At the PET-MAD level, the (210) surface of Ru<sub>2</sub>P in Pnma, #62 shows a CO dissociation TS energy from a machine-learning potential on structures it optimized of 0.69 eV, a machine learning force field (MLFF) energy of nondissociative CO adsorption at MLFF-relaxed geometries of -2.26 eV and a machine-learned force field (MLFF) energy of side-by-side CO dissociation products at MLFF-optimized geometries of -0.41 eV.